Computed values

[HSE06] tetragonal Ni4Cu5 (I4/mmm, No. 139), (1 1 0) face, film 10.5 angstroms in thickness (remark: doubtful: the cells may be in different spin or electronic states, so their differences needn't come from the stated change): magnetic moment per atom = 0.41 μ_B/atom
[PBEsol] tetragonal CoPtNi2 (P4mm, No. 99): magnetic moment per atom = 0.84 μ_B/atom
[PBEsol] Tm2Si2O7 (C2/m) (remark: not the ground state): magnetic moment per atom = 0.36 μ_B/atom
[r²SCAN+rVV10] Co2ZnAl3 (P4/mmm), (110) surface, 4.0 Å film: magnetic moment per atom = 0.40 μ_B/atom
[HSEsol] hexagonal Sc3Hf3MnTeSe (P-6, No. 174): magnetic moment per atom = 0.27 μ_B/atom
[PBEsol] tetragonal Co8Al (I4/mmm, No. 139), (0 0 1) face, film 3.5 angstroms in thickness: magnetic moment per atom = 1.51 μ_B/atom
[r²SCAN+rVV10+SOC] hexagonal nickel chloride (P6_3mc, No. 186): magnetic moment per atom = 0.67 μ_B/atom
[DD-RSH-CAM] monoclinic Mg2MnI4Br2 (C2/m, No. 12): magnetic moment per atom = 0.56 μ_B/atom
[PBEsol] Hf5MnSb2 (I4/mcm), (101) surface, 7.3 Å film: magnetic moment per atom = 0.00 μ_B/atom
[LDA] tetragonal U2Ni2In (P4/mbm, No. 127), (1 0 0) face, film 11.2 angstroms in thickness (remark: doubtful): magnetic moment per atom = 0.32 μ_B/atom
[HSE06] tetragonal Sc5Co4Sn (P4/mmm, No. 123), (1 1 0) face, film 6.5 angstroms in thickness (remark: doubtful): magnetic moment per atom = 0.24 μ_B/atom
[HSE06] FeRh2In (Fm-3m), (110) surface, 4.4 Å film: magnetic moment per atom = 1.21 μ_B/atom